DFT results

| compound | space group | system | method | work function φ [eV] |
|---|---|---|---|---|
| DyHg6(001) slab | P4/mmm | - | r2SCAN | 3.83 |
| Nb7B4C4 | Immm | (001) surface | r2SCAN | 3.15 |
| CeRh2Si(131) slab | Cmcm | - | r2SCAN | 3.83 |
| NbMo4(11-20) slab | R-3m | - | r2SCAN | 4.47 |